Calculated properties

At the r²SCAN level, Lu<sub>2</sub>ZrO<sub>5</sub> in P-1, #2 (spin polarisation off) shows a calculated density of 8.34 g/cc and a cohesive energy (E<sub>coh</sub>) of 7.38 eV per atom.